Compound; Case; Method; Remark; Distance from the removed atom's site to the nearest zirconium after ionic relaxation [Å]; Distance from the removed atom's site to the nearest oxygen after ionic relaxation [Å]; Distance from the removed atom's site to the nearest hafnium after ionic relaxation [Å]; Distance from the removed atom's site to the nearest chromium after ionic relaxation [Å]; Relaxed d_min(O–Cr) for the moved O [Å]
a shorted capacitor of polar (Pca21) Hf0.5Zr0.5O2 (001) between Cr(110) electrodes; 8 cation planes thick, ordered alloy, bcc Cr strained to fit the film, abrupt single-domain model, polarization counted from cubic fluorite, polarized from bottom to top, with one O moved from the film's outermost layer into the electrode at the top interface, one per 79 Å², neutral cell; r2SCAN+rVV10; "not checked against measurements; the electrode is strained by up to 5.4%"; 2.08; 2.58; 2.01; 1.99; 1.87